Simulation summary

Crystal; Symmetry; Functional; Result; experimental value
BaZnO2 (barium zinc oxide); P3121; r2SCAN+rVV10; "density 5.88 g/cm³; energy above competing phases 7 meV/atom; cohesive energy 4.71 eV/atom"; -
DyCl3; Cmcm; r2SCAN+rVV10; "density 4.76 g/cm³; energy above competing phases -792 meV/atom"; DyCl3 (monoclinic, C2/m): density 3.6 g/cm³ (298 K, air displacement)
Sc5BS4; I4/m; r²SCAN; "density 3.50 g/cm³; energy above competing phases 14 meV/atom; cohesive energy 5.68 eV/atom; states at Fermi level 0.31 per eV per atom"; -
ordered Hf0.25Ti0.75; P63/mmc; r²SCAN; "density 7.19 g/cm³; energy above competing phases 44 meV/atom; cohesive energy 5.07 eV/atom; states at Fermi level 0.88 per eV per atom"; -